Simulation summary

K1 Nb1 S3 in #36 / r2SCAN / volume: 27.9 Å^3/atom